Simulation summary

rev-vdW-DF2 run on TiNb (space group #166) finished: electronic density of states near the Fermi level (within about 0.4 eV) = 1.652 states/eV per atom
vdW-DF-cx run on ordered ZnSe0.5Te0.5 (space group #10), lattice parameters set to Mn2SeTe values (remark: doubtful) finished: electronic density of states near the Fermi level (within about 0.4 eV) = 0.343 states/eV per atom